Computed values

When an O atom (bonded to 1 In and 3 Zn; 3.46 Å from the defect) at an O vacancy with one H 2.3 Å away (charge -1; as H on metal; the missing O was bonded to 1 Ga and 3 Zn; the metals nearest to the vacant site are Ga at 1.5 Å, Zn at 1.7 Å, Zn at 1.7 Å, Zn at 2.6 Å and In at 3.4 Å) in a-In–Ga–Zn–O with cation ratio In:Ga:Zn = 1:3:6 is calculated with DFT (r2SCAN) (remark: such values missed their lab check; a learned potential made the glass; metals trap two of the electrons, and in HSE06 such forms are almost never as stable as charge +1), the C_Q (e²qQ/h) of ¹⁷O is -2.14 MHz and the quadrupolar asymmetry is 0.35.
When an O atom (bonded to 1 In, 1 Ga and 2 Zn; 3.76 Å from the defect) at interstitial H (charge +1; as a hydroxyl; nearest metals In at 2.5 Å, In at 2.6 Å, Ga at 2.6 Å, Zn at 2.7 Å and In at 2.7 Å) in a-In–Ga–Zn–O with cation ratio In:Ga:Zn = 2:1:3 is calculated with LAK on r²SCAN geometries (remark: such values missed their lab check; a learned potential made the glass), the C_Q (e²qQ/h) of ¹⁷O is -2.14 MHz.
We ran LAK on r²SCAN geometries on an O atom (bonded to 1 In, 1 Ga and 1 Zn; 3.30 Å from the defect) at an O vacancy (charge 0; the missing O was bonded to 1 In, 1 Ga and 1 Zn; nearest metals In at 1.8 Å, Ga at 2.5 Å, Zn at 2.6 Å, Zn at 2.7 Å and In at 3.3 Å) in a-In–Ga–Zn–O with cation ratio In:Ga:Zn = 3:2:1 (remark: such values missed their lab check; a learned potential made the glass; it may ionize in a larger cell) and found that its C_Q (e²qQ/h) of ¹⁷O is 4.20 MHz.
We ran HSE06 on r²SCAN geometries on an O atom (bonded to 2 Ga and 1 Zn; 3.19 Å from the defect) at interstitial H (charge +1; as a hydroxyl; nearest metals Zn at 2.4 Å, Ga at 2.6 Å, In at 2.7 Å, Ga at 2.9 Å and Ga at 3.3 Å) in amorphous In-Ga-Zn oxide (In:Ga:Zn = 1:4:1) (remark: such values missed their lab check; a learned potential made the glass) and found that its C_Q (e²qQ/h) of ¹⁷O is 5.48 MHz.
When an O atom (bonded to 1 In, 1 Ga and 1 Zn; 3.28 Å from the defect) at an O vacancy holding one H (charge +1; as H on metal; the missing O was bonded to 2 In and 2 Ga; nearest metals Ga at 1.9 Å, In at 2.3 Å, Ga at 2.5 Å, In at 2.8 Å and Ga at 3.6 Å) in amorphous In-Ga-Zn oxide (In:Ga:Zn = 2:3:1) is calculated with LAK on r²SCAN geometries (remark: such values missed their lab check; a learned potential made the glass), the C_Q (e²qQ/h) of ¹⁷O is 3.29 MHz.
We ran LAK on r²SCAN geometries on an O atom (bonded to 3 In and 1 Zn; to 2 In and 2 Zn without the defect; 2.63 Å from the defect) at interstitial H (charge -1; as H on metal; nearest metals Zn at 1.9 Å, In at 1.9 Å, Zn at 1.9 Å, Zn at 3.2 Å and Zn at 3.2 Å) in a-InZnO (In:Zn = 1:2) (remark: such values missed their lab check; a learned potential made the glass; usually not the lowest form at this charge; includes a lasting rearrangement of the glass) and found that its C_Q (e²qQ/h) of ¹⁷O is 1.97 MHz.
When an O atom (bonded to 1 In, 1 Ga and 1 Zn; 3.42 Å from the defect) at an O vacancy holding two H (charge +2; as one H on metal and a hydroxyl; the missing O was bonded to 1 Ga and 2 Zn; nearest metals Ga at 1.9 Å, Zn at 2.0 Å, Zn at 2.5 Å, Ga at 3.3 Å and Zn at 3.4 Å) in a-In–Ga–Zn–O with cation ratio In:Ga:Zn = 1:1:2 is calculated with DFT (r2SCAN) (remark: such values missed their lab check; a learned potential made the glass), the C_Q (e²qQ/h) of ¹⁷O is 3.72 MHz and the quadrupolar asymmetry is 0.75.
When an O atom (bonded to 3 In and 1 Zn; 3.26 Å from the defect) at an O vacancy with one H 2.8 Å away (charge -1; as H on metal; the missing O was bonded to 3 In; the metals nearest to the vacant site are In at 1.6 Å, In at 1.8 Å, In at 2.3 Å, In at 3.2 Å and Ga at 3.6 Å) in a-In–Ga–Zn–O with cation ratio In:Ga:Zn = 3:1:1 is calculated with LAK on r²SCAN geometries (remark: such values missed their lab check; a learned potential made the glass; it may ionize in a larger cell; metals trap two of the electrons, and in HSE06 such forms are almost never as stable as charge +1), the C_Q (e²qQ/h) of ¹⁷O is 2.26 MHz.
We ran LAK on r²SCAN geometries on an O atom (bonded to 1 In and 2 Ga; to 2 In and 2 Ga without the defect; 3.07 Å from the defect) at interstitial H (charge -1; as H on metal; nearest metals Ga at 1.5 Å, In at 2.3 Å, Ga at 3.2 Å, In at 3.3 Å and Ga at 3.3 Å) in a-InGaO (In:Ga = 1:1) (remark: such values missed their lab check; a learned potential made the glass; usually not the lowest form at this charge) and found that its C_Q (e²qQ/h) of ¹⁷O is 2.97 MHz.
We ran HSE06 on r²SCAN geometries on an O atom (bonded to 4 In; 3.92 Å from the defect) at an O vacancy holding one H (charge -1; as H on metal; the missing O was bonded to 2 In and 1 Zn; nearest metals In at 1.4 Å, In at 2.0 Å, Zn at 3.1 Å, Zn at 3.2 Å and In at 3.7 Å) in a-InZnO (In:Zn = 2:1) (remark: such values missed their lab check; a learned potential made the glass; metals trap two of the electrons, and in HSE06 such forms are almost never as stable as charge +1; includes a lasting rearrangement of the glass) and found that its C_Q (e²qQ/h) of ¹⁷O is 1.38 MHz.
We ran DFT (r2SCAN) on an O atom (bonded to 2 Ga at 1.80 to 1.82 Å) in a-GaZnO (Ga:Zn = 5:1) (defect-free, melt-quenched sample 8) (remark: such values missed their lab check; a learned potential made the glass) and found that its C_Q (e²qQ/h) of ¹⁷O is 5.39 MHz and its quadrupolar asymmetry is 0.58.
We ran LAK on r²SCAN geometries on an O atom (bonded to 1 In and 2 Ga; 2.69 Å from the defect) at interstitial H (charge +1; as a hydroxyl; nearest metals Ga at 2.4 Å, Ga at 2.4 Å, Ga at 2.4 Å, In at 2.8 Å and In at 2.9 Å) in a-InGaO (In:Ga = 2:1) (remark: such values missed their lab check; a learned potential made the glass) and found that its C_Q (e²qQ/h) of ¹⁷O is 4.15 MHz.
When an O atom (bonded to 1 Ga and 3 Zn; 2.89 Å from the defect) at an O vacancy (charge +2; the missing O was bonded to 1 In, 1 Ga and 1 Zn; nearest metals Zn at 1.9 Å, In at 2.2 Å, Zn at 2.5 Å, Ga at 3.1 Å and Zn at 3.4 Å) in InGaZnO4 (amorphous, quench rate = 270 K/ps) is calculated with HSE06 on r²SCAN geometries (remark: such values missed their lab check; a learned potential made the glass; includes a lasting rearrangement of the glass), the C_Q (e²qQ/h) of ¹⁷O is 2.10 MHz.
We ran LAK on r²SCAN geometries on an O atom (bonded to 2 In and 1 Ga; 2.85 Å from the defect) at interstitial H (charge -1; as a hydroxyl; nearest metals Zn at 2.6 Å, In at 2.6 Å, In at 2.9 Å, In at 2.9 Å and In at 3.0 Å) in a-In–Ga–Zn–O with cation ratio In:Ga:Zn = 2:1:2 (remark: such values missed their lab check; a learned potential made the glass; it may ionize in a larger cell; metals trap two of the electrons, and in HSE06 such forms are almost never as stable as charge +1) and found that its C_Q (e²qQ/h) of ¹⁷O is 4.30 MHz.
When an O atom (bonded to 2 Ga and 1 Zn at 1.85 to 2.00 Å) in a-GaZnO (Ga:Zn = 1:1) (defect-free, melt-quenched sample 5) is calculated with DFT (r2SCAN) (remark: such values missed their lab check; a learned potential made the glass; the sign means little, as η is near 1), the C_Q (e²qQ/h) of ¹⁷O is -3.97 MHz and the quadrupolar asymmetry is 0.98.
When an O atom (neighbours Ga at 1.86 Å (which has 4 O), Ga at 1.92 Å (5 O), Zn at 1.97 Å (5 O), Zn at 2.16 Å (3 O); 3.04 Å from the defect) at an O vacancy with one H 2.0 Å away (charge -1; as H on metal; the missing O was bonded to 2 Ga and 2 Zn; the metals nearest to the vacant site are Ga at 1.5 Å, Zn at 1.6 Å, Ga at 2.0 Å, Zn at 2.7 Å and Zn at 2.8 Å) in a-GaZnO (Ga:Zn = 2:1) is calculated with HSE06 on r²SCAN geometries (remark: such values missed their lab check; a learned potential made the glass; metals trap two of the electrons; the sign means little, as η is near 1), the C_Q (e²qQ/h) of ¹⁷O is -2.39 MHz and the quadrupolar asymmetry is 0.98.
We ran DFT (r2SCAN) on an O atom (bonded to 3 Ga at 1.81 to 1.93 Å) in amorphous In-Ga oxide (In:Ga = 1:5) (defect-free, quenched sample 4) (remark: such values missed their lab check; a learned potential made the glass) and found that its C_Q (e²qQ/h) of ¹⁷O is 4.25 MHz and its quadrupolar asymmetry is 0.62.
We ran DFT (r2SCAN) on an O atom (bonded to 3 Ga at 1.78 to 2.01 Å) in amorphous Ga2O3 (a-Ga2O3) (defect-free, melt-quenched sample 5) (remark: such values missed their lab check; a learned potential made the glass) and found that its C_Q (e²qQ/h) of ¹⁷O is -4.82 MHz and its quadrupolar asymmetry is 0.83.
When an O atom (bonded to 1 In and 3 Zn; 3.57 Å from the defect) at an O vacancy holding one H (charge -1; as H on metal; the missing O was bonded to 2 In and 1 Zn; nearest metals In at 1.7 Å, Zn at 1.8 Å, In at 2.6 Å, Zn at 2.8 Å and In at 3.0 Å) in a-InZnO (In:Zn = 1:5) is calculated with LAK on r²SCAN geometries (remark: such values missed their lab check; a learned potential made the glass; it may ionize in a larger cell; metals trap two of the electrons, and in HSE06 such forms are almost never as stable as charge +1), the C_Q (e²qQ/h) of ¹⁷O is -3.07 MHz.
When an O atom (bonded to 1 Ga and 3 Zn; 3.28 Å from the defect) at an O vacancy (charge +2; the missing O was bonded to 4 Zn; nearest metals Zn at 2.2 Å, Zn at 2.6 Å, Zn at 2.8 Å, Ga at 3.1 Å and Zn at 3.3 Å) in a-GaZnO (Ga:Zn = 1:2) is calculated with LAK on r²SCAN geometries (remark: such values missed their lab check; a learned potential made the glass; includes a lasting rearrangement of the glass; the sign means little, as η is near 1), the C_Q (e²qQ/h) of ¹⁷O is -2.28 MHz.
We ran DFT (r2SCAN) on an O atom (bonded to 1 In and 2 Ga at 1.82 to 2.14 Å) in amorphous In-Ga oxide (In:Ga = 1:2) (defect-free, quenched sample 7) (remark: such values missed their lab check; a learned potential made the glass) and found that its C_Q (e²qQ/h) of ¹⁷O is 4.29 MHz and its quadrupolar asymmetry is 0.36.